We ran r2SCAN meta-GGA on the (1 0 0) facet of O4TiV in Pmma, #51 (slab thickness = 5.7 Å) and found that its net moment is 0.17 μB/atom.

When GaO3Ti in R3c, #161 is calculated with LAK, the net moment is 0.20 μB/atom.